Relaxed structures from a DFT study of an ordered monolayer of the thiol C8H18S (R-SH → RS* + H*, R = octyl, H* on a surface anion) on bare Cu2O(111)

They can include metastable forms, forms that only their symmetry keeps from distorting, and reference structures, such as a clean host or a free molecule. Many lattices were held, and may come from another functional. Learned potentials proposed many of the starting structures, and made any amorphous part.

A slab (24 C, 32 Cu, 54 H, 16 O and 3 S atoms), relaxed in rev-vdW-DF2 with the first 24 atoms held:
129
Lattice="0 10.3618 0 -5.9824 0 0 0 0 42" pbc="T T F"
O -2.482 1.739 1
O -5.474 6.92 1
Cu -1.04 2.603 1.627
Cu -4.031 7.784 1.627
Cu -2.604 0.077 1.687
Cu -3.858 2.662 1.716
Cu -5.595 5.258 1.687
Cu -0.867 7.843 1.716
O -5.477 3.472 2.111
O -2.486 8.653 2.111
Cu -2.011 4.684 2.224
Cu -5.002 9.865 2.224
O -0.15 0.395 3.472
O -3.141 5.576 3.472
Cu -5.933 3.676 3.914
Cu -2.941 8.857 3.914
Cu -4.649 1.229 4.211
Cu -1.657 1.218 4.158
Cu -4.649 6.399 4.158
Cu -1.658 6.41 4.211
Cu -3.211 3.872 4.253
Cu -0.219 9.053 4.253
O -3.14 2.11 4.836
O -0.149 7.291 4.836
O -0.219 3.863 5.769
O -3.25 9.005 5.77
Cu -0.223 2.128 6.516
Cu -4.667 4.698 6.482
Cu -1.749 4.714 6.452
Cu -3.253 7.284 6.488
Cu -4.736 9.874 6.514
Cu -1.753 9.892 6.465
Cu -3.192 2.048 6.687
Cu -0.247 7.257 6.689
O -0.264 0.371 7.216
O -3.199 5.594 7.269
O -3.234 2.012 8.542
O -0.37 7.215 8.557
Cu -4.805 3.113 8.736
Cu -3.082 0.17 8.822
Cu -1.737 3.092 8.757
H -0.375 5.101 8.812
H -1.17 7.742 8.813
Cu -5.946 0.741 9.044
Cu -4.687 8.04 8.959
Cu -3.362 5.323 9.133
O -0.322 4.201 9.212
O -2.942 8.709 9.295
H -2.736 8.617 10.256
S -5.095 1.047 11.019
Cu -5.85 9.378 11.002
S -4.069 4.75 11.078
Cu -5.397 6.48 11.058
H -0.343 2.96 11.797
S -1.051 7.742 11.776
H -1.28 1.46 12.097
C -0.281 1.922 12.165
H -2.107 5.465 12.371
C -3.028 4.907 12.595
H -2.759 3.872 12.864
H -4.018 6.63 13.393
C -5.705 1.868 13.586
H -4.683 2.295 13.586
C -0.781 7.958 13.594
H -4.883 5.116 13.66
C -3.872 5.57 13.678
H -1.791 9.868 13.732
H -5.746 8.348 13.752
H -5.594 0.81 13.896
H -0.825 6.952 14.044
H -2.829 8.474 14.065
C -1.814 8.881 14.232
H -0.678 3.676 14.302
H -1.62 2.204 14.576
C -0.59 2.614 14.603
C -3.343 5.49 15.109
H -2.329 5.928 15.178
H -3.243 4.432 15.414
H -4.399 7.27 15.728
C -1.552 9.04 15.732
H -0.552 9.494 15.88
H -2.648 0.53 16.024
C -0.054 2.536 16.037
H -5.3 5.772 15.973
H -5.013 2.961 16.071
C -4.29 6.22 16.063
H -1.5 8.038 16.201
H -5.935 1.474 16.336
H -3.602 9.431 16.315
C -2.599 9.877 16.467
H -1.041 4.329 16.74
H -1.97 2.848 16.989
C -0.945 3.268 17.043
C -3.87 6.207 17.53
H -2.864 6.66 17.633
H -3.77 5.162 17.879
C -2.31 9.98 17.966
H -1.313 0.08 18.111
H -4.972 7.994 18.055
H -3.428 1.437 18.34
H -5.863 6.49 18.316
C -4.861 6.954 18.422
H -2.233 8.96 18.39
C -0.458 3.207 18.491
H -5.424 3.642 18.559
H -4.35 10.315 18.612
C -3.351 0.412 18.754
H -0.356 2.15 18.804
H -1.485 4.995 19.135
H -2.408 3.51 19.367
C -1.392 3.94 19.456
C -4.474 6.981 19.9
H -3.486 7.467 20.008
C -3.034 0.488 20.249
H -4.342 5.944 20.262
H -2.028 0.928 20.381
H -5.645 8.746 20.422
H -4.112 2.336 20.675
H -0.507 7.206 20.702
H -2.972 9.824 20.658
C -5.507 7.705 20.762
H -5.067 0.862 20.946
C -0.942 3.889 20.915
C -4.058 1.298 21.041
H -5.923 4.332 21.039
H -0.891 2.851 21.282
H -1.635 4.441 21.569
H -5.211 7.735 21.822
H -3.809 1.333 22.113
